Computed values

5-coordinated surface site of GaF$_{3}$ (01$\bar{1}$2), ligand transfer F* + HBr → Br* + HF, which hands Br to a top Ga atom (originally bonded to 5 F), cell area 2.01 nm² by r2SCAN+rVV10 (remark: this method missed its lab check on barriers; a higher saddle may lie on the way; a lower path may exist; the saddle covers only a later part of the step) → activation barrier (from the start of the path) 0.82 eV, transition-state energy (relative to the separated reactants) -0.39 eV, overall barrier (largest rise from any state to a later one, desorption included) 1.44 eV
interstitial O near the interface of Hf$_{0.5}$Zr$_{0.5}$O$_{2}$/SiO$_{2}$ on Si(001), interface 4, lower Si (001) face/SiO$_{2}$, 0.1 Å on the Si side, 2 Si coordination for charge 0, 2 Si coordination for charge -2 by HSE (remark: one site in one model; one charge is only metastable; the defect moves or rebonds away from this site; not converged with the cell's size; this method missed its lab check) → transition level above valence band of Si (0/-1) 2.14 eV, transition level below conduction band of Si (0/-1) -1.02 eV, transition level above valence band of amorphous Hf0.5Zr0.5O2 (0/-1) 5.43 eV, transition level below conduction band of amorphous Hf0.5Zr0.5O2 (0/-1) -0.12 eV, transition level above valence band of amorphous SiO2 (0/-1) 5.96 eV, transition level below conduction band of amorphous SiO2 (0/-1) 1.51 eV
1T-HfS$_{2}$, Au replacing Hf by r2SCAN+rVV10 with HSE06 band edges (remark: a charge may not be stable; such peaks were too low in GaN) → emission peak if radiative (electron capture at charge 0) 0.60 eV
aqueous-phase reaction of F⁻/NH$_{4}$⁺ with the low-k OSG model cluster Si(CH$_{3}$)$_{2}$(OH)–OSiH$_{3}$ that breaks the Si–O bond, 3 more waters included explicitly, 1 mol dm⁻³ etchant with its components already associated, proceeds associatively by PBE0-D3(BJ)/SMD//B3LYP-D4 (remark: this method missed its lab check; the change with temperature is unreliable) → log10 of the Eyring rate per bond in s⁻¹ (80 °C, 1 mol/L of preassociated etchant) 0.0